Formula, Symmetry, System, Theory, Remark, Result
AlSbO4, P2/c, -, r2SCAN, -, "ρ_calc 5.892 g/cm³; mean nearest-neighbor separation 1.910 angstrom; a-axis lattice constant 4.463 angstrom; lattice parameter b 5.453 angstrom; unit cell dimension c 4.928 angstrom; ∠(a, c) of the conventional cell 90.21 deg"
Y3LaO4Br2I2, I4mm, -, r²SCAN+D3(BJ), -, effective mass of electrons 1.70 m_e
CuMgRbSe2, Cmme, -, PBEsol, -, "minimum optical phonon frequency ω_min at the Γ point (imaginary modes negative) -52.92 cm^-1; orientationally averaged electronic relative permittivity εr,∞ 5.070; long-wavelength index of refraction (isotropic average) 2.252"
Al6CuRu, Fm-3m, -, PBEsol, doubtful, D(E) averaged from about 0.2 eV below to about 0.2 eV above EF 0.416 states/eV per atom
Ba2LaNdN2, P4mm, -, MACE-MPA-0 (machine-learned potential), doubtful: the cell and its end members may not have kept one structure, ΔE_mix vs. P4/nmm BaLaN and P4/nmm BaNdN 1.543 meV atom⁻¹
InAg2Au, I-4m2, -, r2SCAN, -, a-axis lattice constant 4.264 angstrom; unit cell dimension c 8.070 angstrom; ρ_calc 11.94 g/cm³; mean nearest-neighbor separation 2.935 angstrom
GaLiSSe, I212121, -3% biaxial strain parallel to (010), SevenNet-0 (machine-learned potential), -, strain energy Es 6.992 meV atom⁻¹; direction-averaged in-plane stress σip (positive for tension) -1.736 GPa
Sb2SnSe5, P1, -1.6% biaxial strain parallel to (001), HISS, -, calculated minimum direct band gap 2.536 eV
In2Cu3Ag, P3m1, -, r2SCAN, -, cell volume per atom 16.6 Å³ per atom
ordered Ga0.5Al0.5Te0.5S0.5, P3m1, -, HSE06+D3(BJ), -, calculated energy gap 1.63 eV
PbCd3SSe3, Pmm2, -, LDA, -, harmonic average of the effective mass of holes over crystal directions 0.774 m_e
GaAuMg6, I4/mmm, -, OFR2, -, formation energy -0.17 eV per atom